{"formula": "gas-phase dissociation Ge(OMe) → Ge + OCH3", "xc": "PBE0-D3(BJ)//ωB97X-D3(BJ)", "remark": "not checked against measurements; an atom's spin-orbit lowering may be too small", "bond dissociation energy at 0 K [eV]": 3.54}
{"formula": "Rh monomer on a pseudomorphic Ir monolayer supported on Rh(111)", "xc": "RPBE", "remark": "not checked against measurements; the added element's arrangement is assumed", "hopping diffusion barrier in the easiest direction [eV]": 0.217}
{"formula": "H-terminated Si(111)", "case": "reaction Si2H6(g) + H* → Si2H5* + H2(g) (exchange with a surface group; the molecule's Si atom gives one of its own H atoms to the leaving group, and takes the surface's) at a surface Si atom, calculated in a cell of 1.15 square nanometers", "xc": "r2SCAN+rVV10", "remark": "its k-points omit Γ, so the gap may be too wide", "lowest unoccupied level of the slab (after the step, with any gaseous product gone, relative to vacuum) [eV]": -3.74}
{"formula": "amorphous multicomponent oxide with In, Ga and Zn cations in a mole ratio of 5:1:6", "case": "O atom (bonded to 2 In and 1 Zn; 3.90 Å from the defect) at interstitial H (charge +1; as a hydroxyl; nearest metals Zn at 2.4 Å, Zn at 2.4 Å, In at 2.5 Å, Zn at 2.8 Å and In at 2.9 Å)", "xc": "DFT-r2SCAN", "remark": "not checked against measurements; a learned potential made the glass; without the cell's charged background, about 0.2 eV higher per unit of positive charge; with the core hole its sign may differ", "initial-state O 1s binding-energy shift (relative to its element's mean in the defect-free film) [eV]": -0.05, "initial-state O 1s binding-energy shift (relative to the same atom without the defect) [eV]": 0.11}
{"formula": "HF-assisted hydrolysis of the Si–N bond in the silicon nitride cluster model Si(NHSiH3)2(OH)-NHSiH3 in aqueous solution", "case": "explicit solvation by 3 further H2O, 1 mol dm⁻³ etchant, by an associative mechanism", "xc": "ωB97M-V/SMD//B3LYP-D4", "remark": "this method missed its lab check", "electronic energy of the reactant complex relative to the separated reactants [kJ/mol]": -37.3, "electronic energy of the first transition state relative to the separated reactants (Si-O forms) [kJ/mol]": -15.0, "electronic energy of the intermediate relative to the separated reactants (adduct) [kJ/mol]": -33.8, "electronic energy of the second transition state relative to the separated reactants (Si-N breaks and H transfer) [kJ/mol]": -30.8, "electronic energy of the product complex relative to the separated reactants [kJ/mol]": -88.5}
{"formula": "gas-phase ion-pair formation e⁻ + GaMe(NMe2) → GaMe⁺ + NMe2⁻ + e⁻", "xc": "PBE0-D3(BJ)//ωB97X-D3(BJ)", "remark": "not checked against measurements", "thermochemical threshold energy at 0 K [eV]": 8.86}
{"formula": "the gas-phase dissociative ionization e⁻ + SiMe(NH2)3 → SiMe(NH2)2⁺ + NH2 + 2 e⁻", "xc": "r2SCAN-D4//ωB97X-D3(BJ)", "remark": "not checked against measurements", "thermochemical threshold energy at 0 K [eV]": 9.98}
{"formula": "ferroelectric Pca2_1 Hf0.5Zr0.5O2(001) film sandwiched between Ti-terminated TiN(111) electrodes under short-circuit conditions", "case": "8 cation planes thick, ordered alloy, rock-salt TiN strained to fit the film, abrupt single-domain model, polarization counted from cubic fluorite, polarized from bottom to top, with one O vacancy between cation planes 1 and 2 from the bottom, on a site that is fourfold in the bulk, one per 79 Å², neutral cell, planes counted from the interface that the polarization points away from", "xc": "r2SCAN+rVV10", "remark": "not checked against measurements; the film became distorted at an interface", "mean cation Bader charge in cation plane 1 [e]": 2.06, "mean cation Bader charge in cation plane 2 [e]": 2.59, "mean cation Bader charge in cation plane 3 [e]": 2.67, "mean cation Bader charge in cation plane 4 [e]": 2.67, "mean cation Bader charge in cation plane 5 [e]": 2.67, "mean cation Bader charge in cation plane 6 [e]": 2.63}